DFT (r2SCAN) gives a (101) film of Nb2Co (about 10 Å thick) a N(E) within ~0.2 eV of E_F of 1.048 states/eV per atom.
DFT (PBEsol) gives Ge substituting for Al (site 1 of 2) in InAl2P3 (R3) (1 in 16) (remark: doubtful) a substitutional energy of 1.9 eV.
DFT (PBEsol) predicts that a neutral nickel vacancy defect (site 2 of 2) in Ni₆PdFe (P6̄m2, #187) (24 atoms per supercell, pure elements as reference) has an E_form of 1.5 eV.
hybrid DFT (HSE06) predicts that a neutral Zn interstitial in Sr2Au6AgZn (C2/m) (30-atom cell) has a N(E) within ~0.4 eV of E_F of 0.290 states/eV per atom.
r2SCAN+D3(BJ) predicts that a sheet of NiI3 (R-3) (1 layer) has a spin polarisation in the vicinity of the Fermi level of 82.13 % and a largest local spin magnetic moment μ_spin of 1.041 Bohr magnetons.
hybrid DFT (HSE06) predicts that the (001) facet of PdScP (Pnma, #62) (14.9 Å thick film) (remark: doubtful: it includes the strain energy of another functional's geometry) has a surface energy per unit area of 1.9 J m-2.
DFT (PBEsol) gives a film, in (101̄1) orientation, of Pd₂Cr₂C (ca. 7 Å thick, in the ordered crystal's own setting, outermost Cr sites occupied by Mn) (remark: doubtful) a magnetic moment per atom of 0.4 μB/atom.
DFT (r2SCAN) predicts that the (100) facet of theta-Al₂O₃ (11.5 Å thick film) has an average nearest-neighbour interatomic distance of 1.783 Å, a film thickness t from the outermost nuclear positions of 9.594 Å and a minimum distance between any two atoms of 1.746 Å.
vdW-DF-C09 predicts that a (001) film of HfNb2Ge (about 8 Å thick (on the ordered crystal's own axes), with Zr for the outermost Nb) has a N(E) within ~0.2 eV of E_F of 0.966 states/eV per atom.
SevenNet-0 (machine-learned potential) predicts that Sc₂Ba₂O₂Te₃ (C2/m, #12) has a Debye temperature from elastic constants of 198.4 K.
hybrid DFT (HSE06) gives KClF₆ (R3̄, #148) a ΔE_f of -1.1 eV/atom.
vdW-DF3-opt1 predicts that the (112̄0) facet of ordered In₀.₇₅Al₀.₂₅N (R3̄m, #166) (4.8 Å thick film) (remark: doubtful: it includes the strain energy of another functional's geometry) has a surface energy per unit area of 1.9 J m-2.
DFT-LDA gives a neutral oxygen vacancy defect (next to 3 Al) in SnAl₂CdO₆ (P3̄m1, #164) (30 atoms per supercell, pure elements as reference) an E_form of 6.3 eV.
DFT-LDA gives a selenium dopant on a sulfur site (next to 3 Al and 1 Zn) in Al₅ZnS₈ (F4̄3m, #216) (1/32 substitution) (remark: doubtful) a N(E) within ~0.4 eV of E_F of 0.159 states/eV per atom.
hybrid DFT (HSE06) gives Ba8AuIn2 (C2/m) a N(E) within ~0.4 eV of E_F of 0.783 states/eV per atom.
DFT (r2SCAN) predicts that Be₄Si₄SbNAs₆ (P1, #1) has a median energy of optical transitions of 4.605 eV and an alloy formation enthalpy from the C2 parent compounds Be₂Si₂NAs₃ and Be₂Si₂SbAs₃ of 74.44 meV atom⁻¹.